DFT results

| Crystal | System | Theory | Remark | Reaction threshold energy from thermochemistry at 0 K [eV] |
|---|---|---|---|---|
| the gas-phase dissociative ionization e⁻ + SiFClI2 → SiFClI + I⁺ + 2 e⁻ | - | PBE0-D3(BJ)//ωB97X-D3(BJ) | not checked against measurements | 13.42 |
| gas-phase dissociative electron attachment e⁻ + ZnHMe → ZnH + CH3⁻ | - | ωB97M-V//ωB97X-D3(BJ) | not checked against measurements | 3.10 |
| gas-phase ion-pair formation e⁻ + AlBr3(NHMe2) → AlBr2(NHMe2)⁺ + Br⁻ + e⁻ | - | CCSD(T)//ωB97X-D3(BJ) | not checked against measurements | 7.16 |
| gas-phase dissociative ionization e⁻ + AlMe(OEt) → AlMe⁺ + OEt + 2 e⁻ | - | ωB97M-V//ωB97X-D3(BJ) | not checked against measurements; a structure keeps a stray imaginary mode | 10.89 |
| reaction CF₃CH₂OH(g) + e⁻ → CF₃CH₂⁻(g) + OH(g) | parent molecule: 2,2,2-trifluoroethanol | B2GP-PLYP-D3(BJ)//ωB97X-D3(BJ) | not checked against measurements | 2.55 |
| gas-phase dissociative ionization e⁻ + Ni(CO)2(thf) → Ni(CO)(thf)⁺ + CO + 2 e⁻ | thf: tetrahydrofuran | ωB97M-V//ωB97X-D3(BJ) | not checked against measurements; far from the other functionals; the double hybrid and the other functionals disagree | 7.01 |
| the gas-phase dissociative ionization e⁻ + WH2F3 → WHF3⁺ + H + 2 e⁻ | - | B2GP-PLYP-D3(BJ)//ωB97X-D3(BJ) | not checked against measurements | 10.69 |
| Ru(CO)₂ + I⁺ + 2e⁻ channel in the electron ionization of gas-phase RuI(CO)₂ | - | PBE0-D3(BJ)//ωB97X-D3(BJ) | not checked against measurements; includes a large, rough spin-orbit shift | 13.29 |